Computed values

rhombohedral Al3 Cr1 O8 Zn2 (space group R-3m) by Boltzmann equation in r2SCAN+U (remark: without scattering by spins) => κL,max/κL,min at 300 K from the r²SCAN+U phonon BTE 1.15, lattice thermal conductivity along the least conductive direction at 300 K (BTE, r2SCAN+U) 30.24 W/(m K), κl,avg at T = 300 K from r²SCAN+U 31.72 W/(m K)
AgCuF4 (space group P21/c) by Boltzmann equation in r2SCAN+U (remark: without scattering by spins) => κL,max/κL,min at 300 K from the r²SCAN+U phonon BTE 1.88, lattice thermal conductivity along the least conductive direction at 300 K (BTE, r2SCAN+U) 1.75 W/(m K), κl,avg at T = 300 K from r²SCAN+U 2.42 W/(m K)
orthorhombic Mg1 O3 V1 (space group Cmcm) by Boltzmann equation in r2SCAN+U (remark: without scattering by spins) => κL,max/κL,min at 300 K from the r²SCAN+U phonon BTE 1.46, lattice thermal conductivity along the least conductive direction at 300 K (BTE, r2SCAN+U) 10.12 W/(m K), κl,avg at T = 300 K from r²SCAN+U 13.0 W/(m K)
orthorhombic Ni1 O4 Se1 (space group Cmcm) by Boltzmann equation in r2SCAN+U (remark: without scattering by spins) => κL,max/κL,min at 300 K from the r²SCAN+U phonon BTE 1.43, lattice thermal conductivity along the least conductive direction at 300 K (BTE, r2SCAN+U) 9.27 W/(m K), κl,avg at T = 300 K from r²SCAN+U 10.86 W/(m K)
orthorhombic Co2 Mg1 O8 Tc2 (space group Imm2) by Boltzmann equation in r2SCAN+U (remark: without scattering by spins) => κL,max/κL,min at 300 K from the r²SCAN+U phonon BTE 1.04, lattice thermal conductivity along the least conductive direction at 300 K (BTE, r2SCAN+U) 26.53 W/(m K), directionally averaged κL at 300 K (BTE, r2SCAN+U) 27.02 W/(m K), average κ_lat (r2SCAN+U, 300 K, grain size 20 nm) 5.67 W/(m K)
tetragonal F6 Li2 Mn1 (space group P42/mnm) by Boltzmann equation in r2SCAN+U (remark: without scattering by spins) => κL,max/κL,min at 300 K from the r²SCAN+U phonon BTE 1.28, lattice thermal conductivity along the least conductive direction at 300 K (BTE, r2SCAN+U) 2.91 W/(m K), κl,avg at T = 300 K from r²SCAN+U 3.40 W/(m K)
tetragonal Fe1 O6 Sb1 Ti1 (space group P42nm) by Boltzmann equation in r2SCAN+U (remark: without scattering by spins) => κL,max/κL,min at 300 K from the r²SCAN+U phonon BTE 1.13, lattice thermal conductivity along the least conductive direction at 300 K (BTE, r2SCAN+U) 13.52 W/(m K), κl,avg at T = 300 K from r²SCAN+U 14.09 W/(m K)
orthorhombic Cr2 O8 Pb1 Se1 (space group Cmmm) by Boltzmann equation in r2SCAN+U (remark: without scattering by spins) => κL,max/κL,min at 300 K from the r²SCAN+U phonon BTE 1.51, lattice thermal conductivity along the least conductive direction at 300 K (BTE, r2SCAN+U) 11.79 W/(m K), κl,avg at T = 300 K from r²SCAN+U 14.8 W/(m K)
tetragonal perovskite PbVO3 by Boltzmann equation in r2SCAN+U (remark: without scattering by spins) => κL,max/κL,min at 300 K from the r²SCAN+U phonon BTE 1.68, lattice thermal conductivity along the least conductive direction at 300 K (BTE, r2SCAN+U) 7.83 W/(m K), κl,avg at T = 300 K from r²SCAN+U 11.37 W/(m K)
popovite (Cu5O2(AsO4)2) by Boltzmann equation in r2SCAN+U (remark: without scattering by spins) => κL,max/κL,min at 300 K from the r²SCAN+U phonon BTE 2.85, lattice thermal conductivity along the least conductive direction at 300 K (BTE, r2SCAN+U) 1.52 W/(m K), directionally averaged κL at 300 K (BTE, r2SCAN+U) 2.91 W/(m K), average κ_lat (r2SCAN+U, 300 K, grain size 20 nm) 1.65 W/(m K)
orthorhombic O5 Si1 V2 (space group Fddd) by Boltzmann equation in r2SCAN+U (remark: without scattering by spins) => κL,max/κL,min at 300 K from the r²SCAN+U phonon BTE 2.47, lattice thermal conductivity along the least conductive direction at 300 K (BTE, r2SCAN+U) 6.87 W/(m K), κl,avg at T = 300 K from r²SCAN+U 13.2 W/(m K)
layered LiCrO2 (space group R-3m) by Boltzmann equation in r2SCAN+U (remark: without scattering by spins) => κL,max/κL,min at 300 K from the r²SCAN+U phonon BTE 3.83, lowest directional κL at 300 K (r²SCAN+U) 5.29 W/(m K), directionally averaged κL at 300 K (BTE, r2SCAN+U) 15.27 W/(m K)
β-NiC2O4 by Boltzmann equation in r2SCAN+U (remark: without scattering by spins) => κL,max/κL,min at 300 K from the r²SCAN+U phonon BTE 2.59, lowest directional κL at 300 K (r²SCAN+U) 5.07 W/(m K), directionally averaged κL at 300 K (BTE, r2SCAN+U) 8.06 W/(m K)
orthorhombic Ba1 Cu3 O4 (space group Cmmm) by Boltzmann equation in r2SCAN+U (remark: without scattering by spins) => κL,max/κL,min at 300 K from the r²SCAN+U phonon BTE 2.50, lattice thermal conductivity along the least conductive direction at 300 K (BTE, r2SCAN+U) 2.83 W/(m K), κl,avg at T = 300 K from r²SCAN+U 5.55 W/(m K)
double perovskite Ba2NiMoO6 (space group Fm-3m) by Boltzmann equation in r2SCAN+U (remark: without scattering by spins) => κL,max/κL,min at 300 K from the r²SCAN+U phonon BTE 1.00, lattice thermal conductivity along the least conductive direction at 300 K (BTE, r2SCAN+U) 6.60 W/(m K), κl,avg at T = 300 K from r²SCAN+U 6.60 W/(m K)
monoclinic Ca2 Mo1 O6 Ta1 (space group P21/m) by Boltzmann equation in r2SCAN+U (remark: without scattering by spins) => κL,max/κL,min at 300 K from the r²SCAN+U phonon BTE 1.07, lattice thermal conductivity along the least conductive direction at 300 K (BTE, r2SCAN+U) 5.21 W/(m K), κl,avg at T = 300 K from r²SCAN+U 5.40 W/(m K)
BaMn2(PO4)2 (space group R-3) by Boltzmann equation in r2SCAN+U (remark: without scattering by spins) => κL,max/κL,min at 300 K from the r²SCAN+U phonon BTE 1.85, lattice thermal conductivity along the least conductive direction at 300 K (BTE, r2SCAN+U) 1.45 W/(m K), κl,avg at T = 300 K from r²SCAN+U 2.27 W/(m K)
orthorhombic Li1 Ni2 O4 (space group Imma) by Boltzmann equation in r2SCAN+U (remark: without scattering by spins) => κL,max/κL,min at 300 K from the r²SCAN+U phonon BTE 1.27, lattice thermal conductivity along the least conductive direction at 300 K (BTE, r2SCAN+U) 23.03 W/(m K), directionally averaged κL at 300 K (BTE, r2SCAN+U) 25.09 W/(m K), average κ_lat (r2SCAN+U, 300 K, grain size 20 nm) 6.93 W/(m K)
tetragonal Cr2 Cu1 O4 (space group I41/amd) by Boltzmann equation in r2SCAN+U (remark: without scattering by spins) => κL,max/κL,min at 300 K from the r²SCAN+U phonon BTE 1.14, lattice thermal conductivity along the least conductive direction at 300 K (BTE, r2SCAN+U) 6.13 W/(m K), κl,avg at T = 300 K from r²SCAN+U 6.72 W/(m K)
triclinic As2 Co2 O8 Sr1 (space group P-1) by Boltzmann equation in r2SCAN+U (remark: without scattering by spins) => κL,max/κL,min at 300 K from the r²SCAN+U phonon BTE 1.37, lattice thermal conductivity along the least conductive direction at 300 K (BTE, r2SCAN+U) 1.18 W/(m K), κl,avg at T = 300 K from r²SCAN+U 1.30 W/(m K)
crednerite CuMnO2 by Boltzmann equation in r2SCAN+U (remark: without scattering by spins) => κL,max/κL,min at 300 K from the r²SCAN+U phonon BTE 2.93, lattice thermal conductivity along the least conductive direction at 300 K (BTE, r2SCAN+U) 10.40 W/(m K), directionally averaged κL at 300 K (BTE, r2SCAN+U) 23.19 W/(m K), average κ_lat (r2SCAN+U, 300 K, grain size 20 nm) 7.45 W/(m K)
tetragonal Al2 Fe1 O4 (space group I41/amd) by Boltzmann equation in r2SCAN+U (remark: without scattering by spins) => κL,max/κL,min at 300 K from the r²SCAN+U phonon BTE 1.18, lattice thermal conductivity along the least conductive direction at 300 K (BTE, r2SCAN+U) 13.40 W/(m K), κl,avg at T = 300 K from r²SCAN+U 15.0 W/(m K)
monoclinic Co1 Mg2 Nb2 O8 (space group C2/c) by Boltzmann equation in r2SCAN+U (remark: without scattering by spins) => κL,max/κL,min at 300 K from the r²SCAN+U phonon BTE 1.43, lattice thermal conductivity along the least conductive direction at 300 K (BTE, r2SCAN+U) 4.47 W/(m K), κl,avg at T = 300 K from r²SCAN+U 5.23 W/(m K)
monoclinic O6 Sc1 V2 (space group Cm) by Boltzmann equation in r2SCAN+U (remark: without scattering by spins) => κL,max/κL,min at 300 K from the r²SCAN+U phonon BTE 2.37, lattice thermal conductivity along the least conductive direction at 300 K (BTE, r2SCAN+U) 1.51 W/(m K), directionally averaged κL at 300 K (BTE, r2SCAN+U) 2.84 W/(m K), average κ_lat (r2SCAN+U, 300 K, grain size 20 nm) 2.03 W/(m K)
orthorhombic Ba1 Cr2 O4 (space group Pmmn) by Boltzmann equation in r2SCAN+U (remark: without scattering by spins) => κL,max/κL,min at 300 K from the r²SCAN+U phonon BTE 2.56, lattice thermal conductivity along the least conductive direction at 300 K (BTE, r2SCAN+U) 7.79 W/(m K), κl,avg at T = 300 K from r²SCAN+U 15.4 W/(m K)
monoclinic Ca1 F2 O8 P2 V2 (space group C2) by Boltzmann equation in r2SCAN+U (remark: without scattering by spins) => κL,max/κL,min at 300 K from the r²SCAN+U phonon BTE 1.19, lattice thermal conductivity along the least conductive direction at 300 K (BTE, r2SCAN+U) 1.46 W/(m K), κl,avg at T = 300 K from r²SCAN+U 1.59 W/(m K)
triclinic CuWO4 by Boltzmann equation in r2SCAN+U (remark: without scattering by spins) => κL,max/κL,min at 300 K from the r²SCAN+U phonon BTE 3.20, lattice thermal conductivity along the least conductive direction at 300 K (BTE, r2SCAN+U) 2.92 W/(m K), directionally averaged κL at 300 K (BTE, r2SCAN+U) 6.44 W/(m K), average κ_lat (r2SCAN+U, 300 K, grain size 20 nm) 3.06 W/(m K)
monoclinic Cu3 La4 Mo1 O12 (space group P21/m) by Boltzmann equation in r2SCAN+U (remark: without scattering by spins) => κL,max/κL,min at 300 K from the r²SCAN+U phonon BTE 1.31, lattice thermal conductivity along the least conductive direction at 300 K (BTE, r2SCAN+U) 1.67 W/(m K), κl,avg at T = 300 K from r²SCAN+U 1.86 W/(m K)
triclinic B6 Ca6 Mn1 O18 Y1 (space group P-1) by Boltzmann equation in r2SCAN+U (remark: without scattering by spins) => κL,max/κL,min at 300 K from the r²SCAN+U phonon BTE 1.25, lattice thermal conductivity along the least conductive direction at 300 K (BTE, r2SCAN+U) 1.13 W/(m K), κl,avg at T = 300 K from r²SCAN+U 1.24 W/(m K)
Li3Ni5O10 (space group P1) by Boltzmann equation in r2SCAN+U (remark: without scattering by spins) => κL,max/κL,min at 300 K from the r²SCAN+U phonon BTE 5.00, lattice thermal conductivity along the least conductive direction at 300 K (BTE, r2SCAN+U) 2.71 W/(m K), directionally averaged κL at 300 K (BTE, r2SCAN+U) 9.54 W/(m K)
orthorhombic Mg3 Mn2 O7 (space group Cmc21) by Boltzmann equation in r2SCAN+U (remark: without scattering by spins) => κL,max/κL,min at 300 K from the r²SCAN+U phonon BTE 1.17, lattice thermal conductivity along the least conductive direction at 300 K (BTE, r2SCAN+U) 5.97 W/(m K), κl,avg at T = 300 K from r²SCAN+U 6.34 W/(m K)
rhombohedral C2 Ca1 Ni1 O6 (space group R-3) by Boltzmann equation in r2SCAN+U (remark: without scattering by spins) => κL,max/κL,min at 300 K from the r²SCAN+U phonon BTE 1.21, lattice thermal conductivity along the least conductive direction at 300 K (BTE, r2SCAN+U) 6.06 W/(m K), κl,avg at T = 300 K from r²SCAN+U 6.90 W/(m K)